Simulation summary

r2SCAN meta-GGA predicts that InGa2AlO6 (C2/c) (T/K = 600) has a lattice contribution to the thermal conductivity along a within one grain of size 100 nm of 3.1 W/mK, a lattice thermal conductivity along the b axis within a single 100 nm grain of 3.9 W/mK and a κL along c in a single 100 nm grain of 5.0 W/mK. r2SCAN meta-GGA gives CsSb(PO4)2 (P-3) (T/K = 600) a lattice contribution to the thermal conductivity along a within one grain of size 100 nm of 1.5 W/mK, a lattice thermal conductivity along the b axis within a single 100 nm grain of 1.5 W/mK and a κL along c in a single 100 nm grain of 0.55 W/mK. r2SCAN meta-GGA gives BaCa2V2O8 (R-3) (T/K = 600) a lattice contribution to the thermal conductivity along a within one grain of size 100 nm of 1.3 W/mK, a lattice thermal conductivity along the b axis within a single 100 nm grain of 1.3 W/mK and a κL along c in a single 100 nm grain of 1.5 W/mK. r2SCAN meta-GGA gives CdBeS2 (P-4m2) (T/K = 600) a lattice contribution to the thermal conductivity along a within one grain of size 100 nm of 4.6 W/mK, a lattice thermal conductivity along the b axis within a single 100 nm grain of 4.6 W/mK and a κL along c in a single 100 nm grain of 2.3 W/mK. r2SCAN+rVV10 gives Ge2SbSe3 (P2_1/m) (T/K = 300) (remark: metallic, and in good metals electrons carry most of the heat; the lattice part leaves out scattering by electrons, so may be too high) a lattice contribution to the thermal conductivity along a within one grain of size 100 nm of 0.54 W/mK, a lattice thermal conductivity along the b axis within a single 100 nm grain of 3.0 W/mK and a κL along c in a single 100 nm grain of 0.53 W/mK. r2SCAN meta-GGA predicts that Nd3RuO7 (Amm2) (T/K = 300) has a lattice contribution to the thermal conductivity along a within one grain of size 100 nm of 2.1 W/mK, a lattice thermal conductivity along the b axis within a single 100 nm grain of 1.3 W/mK and a κL along c in a single 100 nm grain of 1.2 W/mK. r2SCAN meta-GGA predicts that La2Be2O5 (C2/c) (T/K = 600) has a lattice contribution to the thermal conductivity along a within one grain of size 100 nm of 1.8 W/mK, a lattice thermal conductivity along the b axis within a single 100 nm grain of 1.8 W/mK and a κL along c in a single 100 nm grain of 1.9 W/mK. r2SCAN meta-GGA gives Er2Si2O7 (C2/m) (at 600 K) a lattice contribution to the thermal conductivity along a within one grain of size 100 nm of 4.0 W/mK, a lattice thermal conductivity along the b axis within a single 100 nm grain of 2.2 W/mK and a κL along c in a single 100 nm grain of 2.9 W/mK.